Relaxed structures from a DFT study of C2H2 adsorbed on Al-terminated D023-ZrAl3(110)

They can include metastable forms and reference structures, such as a clean host or a free molecule. Learned potentials proposed many of the starting structures, and made any amorphous part.

A slab (Al66C2H2Zr18), relaxed in rev-vdW-DF2 with the first 48 atoms held:
88
Lattice="12.1265 0 0 -0.2084 12.1247 0 0 0 22.5" pbc="T T F"
Al 6.063 0 6
Al 0.993 1.01 6
Al 8.05 2.021 6
Al 2.979 3.031 6
Al 10.036 4.042 6
Al 4.966 5.052 6
Al -0.104 6.062 6
Al 6.952 7.073 6
Al 1.882 8.083 6
Al 8.938 9.094 6
Al 3.869 10.104 6
Al 10.925 11.114 6
Al 3.529 0.505 7.417
Zr 10.662 1.439 7.417
Zr 5.437 2.602 7.417
Al 0.444 3.537 7.417
Al 7.502 4.546 7.417
Zr 2.508 5.481 7.417
Zr 9.41 6.644 7.417
Al 4.416 7.579 7.417
Al 11.474 8.588 7.417
Zr 6.481 9.523 7.417
Zr 1.256 10.685 7.417
Al 8.389 11.62 7.417
Al 6.063 0 8.834
Al 0.993 1.01 8.834
Al 8.05 2.021 8.834
Al 2.979 3.031 8.834
Al 10.036 4.042 8.834
Al 4.966 5.052 8.834
Al -0.104 6.062 8.834
Al 6.952 7.073 8.834
Al 1.882 8.083 8.834
Al 8.938 9.094 8.834
Al 3.869 10.104 8.834
Al 10.925 11.114 8.834
Zr 3.451 0.581 10.25
Al 10.584 1.516 10.25
Al 5.515 2.525 10.25
Zr 0.522 3.46 10.25
Zr 7.423 4.623 10.25
Al 2.43 5.558 10.25
Al 9.488 6.567 10.25
Zr 4.495 7.502 10.25
Zr 11.396 8.665 10.25
Al 6.403 9.599 10.25
Al 1.334 10.608 10.25
Zr 8.467 11.543 10.25
Al 8.05 2.021 11.591
Al 10.039 4.051 11.592
Al 12.013 6.059 11.592
Al 1.882 8.083 11.591
Al 3.878 10.107 11.592
Al 5.852 12.116 11.592
Al 1.008 1.026 11.714
Al 2.965 3.016 11.714
Al 4.971 5.057 11.724
Al 6.944 7.065 11.724
Al 8.947 9.101 11.724
Al 10.92 11.109 11.724
Zr 10.662 1.48 13.035
Zr 5.438 2.561 13.035
Zr 2.468 5.481 13.035
Zr 1.297 10.685 13.035
Zr 9.364 6.689 13.204
Zr 6.528 9.477 13.204
Al 7.469 4.495 13.285
Al 4.366 7.544 13.285
Al 11.525 8.622 13.285
Al 8.423 11.671 13.285
Al 3.474 0.558 13.405
Al 0.499 3.483 13.406
Al 6.057 0.003 14.261
Al 8.05 2.021 14.279
Al 10.042 4.038 14.261
Al -0.101 6.056 14.261
Al 1.883 8.083 14.279
Al 3.865 10.11 14.261
Al 1.012 1.029 14.538
Al 2.961 3.012 14.538
Al 4.902 4.987 14.538
Al 6.72 6.836 14.477
Al 9.171 9.33 14.477
Al 10.989 11.179 14.539
C 8.479 7.559 15.272
C 7.413 8.607 15.272
H 8.849 7.196 16.244
H 7.043 8.97 16.243

A slab (Al66C2H2Zr18), relaxed in rev-vdW-DF2 with the first 48 atoms held:
88
Lattice="12.1265 0 0 -0.2084 12.1247 0 0 0 22.5" pbc="T T F"
Al 6.063 0 6
Al 0.993 1.01 6
Al 8.05 2.021 6
Al 2.979 3.031 6
Al 10.036 4.042 6
Al 4.966 5.052 6
Al -0.104 6.062 6
Al 6.952 7.073 6
Al 1.882 8.083 6
Al 8.938 9.094 6
Al 3.869 10.104 6
Al 10.925 11.114 6
Al 3.529 0.505 7.417
Zr 10.662 1.439 7.417
Zr 5.437 2.602 7.417
Al 0.444 3.537 7.417
Al 7.502 4.546 7.417
Zr 2.508 5.481 7.417
Zr 9.41 6.644 7.417
Al 4.416 7.579 7.417
Al 11.474 8.588 7.417
Zr 6.481 9.523 7.417
Zr 1.256 10.685 7.417
Al 8.389 11.62 7.417
Al 6.063 0 8.834
Al 0.993 1.01 8.834
Al 8.05 2.021 8.834
Al 2.979 3.031 8.834
Al 10.036 4.042 8.834
Al 4.966 5.052 8.834
Al -0.104 6.062 8.834
Al 6.952 7.073 8.834
Al 1.882 8.083 8.834
Al 8.938 9.094 8.834
Al 3.869 10.104 8.834
Al 10.925 11.114 8.834
Zr 3.451 0.581 10.25
Al 10.584 1.516 10.25
Al 5.515 2.525 10.25
Zr 0.522 3.46 10.25
Zr 7.423 4.623 10.25
Al 2.43 5.558 10.25
Al 9.488 6.567 10.25
Zr 4.495 7.502 10.25
Zr 11.396 8.665 10.25
Al 6.403 9.599 10.25
Al 1.334 10.608 10.25
Zr 8.467 11.543 10.25
Al -0.098 6.064 11.569
Al 1.884 8.089 11.579
Al 3.862 10.102 11.579
Al 5.854 12.118 11.569
Al 0.987 1.029 11.722
Al 8.063 2.025 11.666
Al 2.958 3.017 11.716
Al 10.032 4.028 11.666
Al 4.987 5.06 11.712
Al 6.944 7.051 11.712
Al 8.952 9.115 11.716
Al 10.906 11.12 11.722
Zr 5.425 2.58 13.04
Zr 2.527 5.499 13.037
Zr 9.432 6.657 13.04
Zr 6.463 9.503 13.037
Zr 1.253 10.688 13.049
Zr 10.622 1.479 13.157
Al 0.525 3.512 13.324
Al 8.416 11.539 13.324
Al 3.451 0.567 13.39
Al 7.513 4.534 13.353
Al 4.497 7.5 13.431
Al 11.411 8.665 13.39
Al -0.04 6.135 14.213
Al 1.895 8.097 14.228
Al 3.855 10.091 14.228
Al 5.783 12.059 14.213
Al 7.807 1.912 14.39
Al 10.14 4.286 14.391
Al 1.03 1.051 14.526
Al 2.967 3.029 14.535
Al 5.019 5.037 14.534
Al 6.968 7.02 14.534
Al 8.94 9.106 14.535
Al 10.885 11.076 14.526
C 9.378 1.732 15.544
C 10.348 2.718 15.543
H 9.477 0.869 16.227
H 11.213 2.633 16.226

A slab (Al66C2H2Zr18), relaxed in rev-vdW-DF2 with the first 48 atoms held:
88
Lattice="12.1265 0 0 -0.2084 12.1247 0 0 0 22.5" pbc="T T F"
Al 6.063 0 6
Al 0.993 1.01 6
Al 8.05 2.021 6
Al 2.979 3.031 6
Al 10.036 4.042 6
Al 4.966 5.052 6
Al -0.104 6.062 6
Al 6.952 7.073 6
Al 1.882 8.083 6
Al 8.938 9.094 6
Al 3.869 10.104 6
Al 10.925 11.114 6
Al 3.529 0.505 7.417
Zr 10.662 1.439 7.417
Zr 5.437 2.602 7.417
Al 0.444 3.537 7.417
Al 7.502 4.546 7.417
Zr 2.508 5.481 7.417
Zr 9.41 6.644 7.417
Al 4.416 7.579 7.417
Al 11.474 8.588 7.417
Zr 6.481 9.523 7.417
Zr 1.256 10.685 7.417
Al 8.389 11.62 7.417
Al 6.063 0 8.834
Al 0.993 1.01 8.834
Al 8.05 2.021 8.834
Al 2.979 3.031 8.834
Al 10.036 4.042 8.834
Al 4.966 5.052 8.834
Al -0.104 6.062 8.834
Al 6.952 7.073 8.834
Al 1.882 8.083 8.834
Al 8.938 9.094 8.834
Al 3.869 10.104 8.834
Al 10.925 11.114 8.834
Zr 3.451 0.581 10.25
Al 10.584 1.516 10.25
Al 5.515 2.525 10.25
Zr 0.522 3.46 10.25
Zr 7.423 4.623 10.25
Al 2.43 5.558 10.25
Al 9.488 6.567 10.25
Zr 4.495 7.502 10.25
Zr 11.396 8.665 10.25
Al 6.403 9.599 10.25
Al 1.334 10.608 10.25
Zr 8.467 11.543 10.25
Al 6.064 0 11.584
Al 8.05 2.02 11.584
Al 10.049 4.038 11.584
Al -0.09 6.057 11.577
Al 1.889 8.069 11.578
Al 3.873 10.091 11.584
Al 0.989 1.004 11.697
Al 6.958 7.077 11.698
Al 8.959 9.112 11.719
Al 10.907 11.094 11.719
Al 2.952 3.021 11.769
Al 4.976 5.079 11.769
Zr 10.639 1.438 13.039
Zr 9.442 6.635 13.032
Zr 6.482 9.546 13.04
Zr 1.266 10.653 13.032
Zr 5.446 2.594 13.051
Zr 2.529 5.461 13.179
Al 0.496 3.445 13.329
Al 4.51 7.529 13.329
Al 3.487 0.506 13.357
Al 7.499 4.588 13.36
Al 11.412 8.649 13.424
Al 8.459 11.552 13.415
Al 6.066 0.007 14.242
Al 8.044 2.019 14.242
Al 10.05 4.037 14.241
Al 12.015 6.054 14.227
Al 1.891 8.09 14.227
Al 3.873 10.09 14.242
Al 0.996 0.98 14.491
Al 6.982 7.071 14.493
Al 8.95 9.097 14.543
Al 10.922 11.103 14.543
Al 3.005 2.835 14.662
Al 5.162 5.031 14.662
C 2.536 4.482 15.64
C 3.508 5.472 15.64
H 1.612 4.604 16.23
H 3.373 6.393 16.232

A slab (Al66C2H2Zr18), relaxed in rev-vdW-DF2 with the first 48 atoms held:
88
Lattice="12.1265 0 0 -0.2084 12.1247 0 0 0 22.5" pbc="T T F"
Al 6.063 0 6
Al 0.993 1.01 6
Al 8.05 2.021 6
Al 2.979 3.031 6
Al 10.036 4.042 6
Al 4.966 5.052 6
Al -0.104 6.062 6
Al 6.952 7.073 6
Al 1.882 8.083 6
Al 8.938 9.094 6
Al 3.869 10.104 6
Al 10.925 11.114 6
Al 3.529 0.505 7.417
Zr 10.662 1.439 7.417
Zr 5.437 2.602 7.417
Al 0.444 3.537 7.417
Al 7.502 4.546 7.417
Zr 2.508 5.481 7.417
Zr 9.41 6.644 7.417
Al 4.416 7.579 7.417
Al 11.474 8.588 7.417
Zr 6.481 9.523 7.417
Zr 1.256 10.685 7.417
Al 8.389 11.62 7.417
Al 6.063 0 8.834
Al 0.993 1.01 8.834
Al 8.05 2.021 8.834
Al 2.979 3.031 8.834
Al 10.036 4.042 8.834
Al 4.966 5.052 8.834
Al -0.104 6.062 8.834
Al 6.952 7.073 8.834
Al 1.882 8.083 8.834
Al 8.938 9.094 8.834
Al 3.869 10.104 8.834
Al 10.925 11.114 8.834
Zr 3.451 0.581 10.25
Al 10.584 1.516 10.25
Al 5.515 2.525 10.25
Zr 0.522 3.46 10.25
Zr 7.423 4.623 10.25
Al 2.43 5.558 10.25
Al 9.488 6.567 10.25
Zr 4.495 7.502 10.25
Zr 11.396 8.665 10.25
Al 6.403 9.599 10.25
Al 1.334 10.608 10.25
Zr 8.467 11.543 10.25
Al 6.063 0.012 11.648
Al 8.05 2.007 11.577
Al 10.033 4.044 11.591
Al -0.09 6.067 11.585
Al 1.88 8.073 11.584
Al 3.861 10.109 11.581
Al 0.992 1.009 11.702
Al 4.99 5.073 11.715
Al 6.944 7.081 11.719
Al 8.94 9.126 11.727
Al 10.891 11.108 11.723
Al 2.967 2.986 11.775
Zr 9.447 6.669 13.037
Zr 1.227 10.648 13.028
Zr 10.654 1.463 13.073
Zr 5.502 2.615 13.074
Zr 2.541 5.461 13.093
Zr 6.45 9.561 13.075
Al 3.45 0.508 13.223
Al 7.475 4.682 13.336
Al 0.536 3.457 13.447
Al 4.484 7.529 13.397
Al 11.397 8.659 13.441
Al 8.378 11.633 13.43
Al 8.072 2.177 14.24
Al 10.061 4.097 14.249
Al -0.077 6.061 14.241
Al 1.877 8.06 14.239
Al 3.801 10.075 14.242
Al 5.686 12.08 14.403
Al 1.035 0.983 14.508
Al 5.009 5.042 14.544
Al 6.965 7.091 14.53
Al 8.931 9.137 14.547
Al 10.887 11.113 14.548
Al 3.079 2.915 14.693
C 6.061 1.751 15.299
C 4.999 2.769 15.414
H 6.814 1.807 16.119
H 5.133 3.456 16.279
